First-principles data

perturbation theory (r²SCAN) gives tetragonal AuBeCuSiTe4 in I-4 (temperature: 600, bands: hse06, carriers: electrons, doping: 19) an AMSET input high-frequency relative permittivity of 11.6.
perturbation theory (r²SCAN) predicts that Mg3Sb2 in I-42d (temperature: 300, bands: hse06, carriers: electrons, doping: 19) has an AMSET input high-frequency relative permittivity of 8.4.
perturbation theory (r²SCAN) gives rhombohedral Lu2GeI2 in R-3m (temperature: 900, bands: hse06, carriers: electrons, doping: 19) an AMSET input high-frequency relative permittivity of 10.0.
perturbation theory (r²SCAN) gives AgInS2 in Pna21 (temperature: 600, bands: hse06, carriers: holes, doping: 19) an AMSET input high-frequency relative permittivity of 6.5.
perturbation theory (r²SCAN) predicts that rhombohedral Pb3Ge10Te10S3 in R3 (temperature: 300, bands: hse06, carriers: holes, doping: 19) has an AMSET input high-frequency relative permittivity of 24.9.
perturbation theory (r²SCAN) gives orthorhombic Ga6LiSi in Cmc2_1 an AMSET input high-frequency relative permittivity of 18.4.
perturbation theory (r²SCAN) gives KAlSn5 in P1 (temperature: 900, bands: hse06, carriers: holes, doping: 19) an AMSET input high-frequency relative permittivity of 16.4.
perturbation theory (r²SCAN) predicts that vysotskite (PdS) in P42/m (temperature: 600, bands: hse06, carriers: electrons, doping: 19) has an AMSET input high-frequency relative permittivity of 19.5.